Simulation summary

compound & system & method & remark & result \\
\hline
free-standing rock-salt (Fm-3m) MgO(110) slab with 10 cation layers & (2×2) cell, NH-for-O substitution at a coverage of 2 per 50 Å² on each side & r²SCAN+rVV10 & not checked against measurements; sensitive to the arrangement of H; the k-mesh can miss a band edge & electron affinity from the bulk band edge for the surface with the higher vacuum level 0.34 eV; E$_{vac}$ − E$_{CBM}$(bulk) at the face with the lower vacuum level 0.12 eV \\
freestanding (011)-oriented Hf$_{0.5}$Zr$_{0.5}$O$_{2}$ thin film 8 cation layers thick, cut from the ferroelectric orthorhombic Pca2_1 phase & c as the polar axis, Hf layers alternating with Zr layers, each surface carrying 1 adsorbed H$_{2}$O per 37 Å² & r²SCAN+rVV10 & not checked against measurements; it may have no barrier to the lower form; sensitive to the arrangement of H; only metastable; the k-mesh can miss a band edge & E$_{vac}$ − E$_{CBM}$(bulk) at the positive polar face 1.37 eV; electron affinity (EA) based on the bulk conduction band edge, on the face with negative polarisation charge 3.38 eV \\
free-standing HfO$_{2}$ slab (parent phase: tetragonal P42/nmc, orientation: (101), cation layers: 10) & 3.6 x 3.6 x 5.2 Å reference cell for hkl, uncovered surfaces & one-shot HSE06 on r²SCAN+rVV10 orbitals and geometries & not checked against measurements; the k-mesh can miss a band edge & depth of the bulk conduction band minimum below the mean vacuum level of the two faces 1.98 eV \\
anatase TiO$_{2}$ (001) (bulk I41/amd, free-standing slab, 2 cation layers) & nothing adsorbed on either face & HSE06 on r²SCAN+rVV10 geometries & not checked against measurements; the k-mesh can miss a band edge & depth of the bulk conduction band minimum below the mean vacuum level of the two faces 3.60 eV \\
free-standing ZrO$_{2}$ slab (parent phase: tetragonal P42/nmc, orientation: (112), cation layers: 8) & indexed using lattice constants 3.6 × 3.6 × 5.2 Å, double-sided O adsorption as peroxo species, +1 O per face per lateral cell of 37 Å² & r²SCAN+rVV10 & not checked against measurements; the k-mesh can miss a band edge & depth of the bulk conduction band minimum below the mean vacuum level of the two faces 2.87 eV \\
free-standing (110) film of 5 cation layers cut from zinc blende (F-43m) ZnO & 4.5 x 4.5 x 4.5 Å reference cell for hkl, uncovered surfaces & HSE06 on r²SCAN+rVV10 geometries & not checked against measurements; the k-mesh can miss a band edge & depth of the bulk conduction band minimum below the mean vacuum level of the two faces 4.67 eV \\
a free-standing (100) film of 5 cation layers cut from rock salt (Fm-3m) GaN & bare & HSE06 on r²SCAN+rVV10 geometries & not checked against measurements; the k-mesh can miss a band edge & depth of the bulk conduction band minimum below the mean vacuum level of the two faces 3.29 eV \\
free-standing (100) nanosheet of β-Ga$_{2}$O$_{3}$ (C2/m) containing 6 layers of cations & indexed using lattice parameters 12.2, 3.0 and 5.8 Å, 2×1 simulation cell, 2 H$_{2}$O per 35 Å² added to each of the two surfaces & one-shot HSE06 on r²SCAN+rVV10 orbitals and geometries & not checked against measurements; sensitive to the arrangement of H; the k-mesh can miss a band edge & electron affinity from the bulk band edge for the surface with the higher vacuum level 3.15 eV; E$_{vac}$ − E$_{CBM}$(bulk) at the face with the lower vacuum level 2.75 eV \\
a free-standing (001) film of 16 cation layers cut from rutile (P42/mnm) SnO2 & bare & one-shot HSE06 on r²SCAN+rVV10 orbitals and geometries & not checked against measurements; a one-shot gap may be too wide; the k-mesh can miss a band edge & electron affinity averaged over both surfaces 5.17 eV; calculated energy band gap (counting any surface states) 2.3 eV \\
free-standing (100) film of 8 cation layers cut from body-centred tetragonal (P42/mnm) AlN & 5.3 x 5.3 x 3.1 Å reference cell for hkl, uncovered surfaces & r²SCAN+rVV10 & not checked against measurements; the k-mesh can miss a band edge & depth of the bulk conduction band minimum below the mean vacuum level of the two faces 1.72 eV \\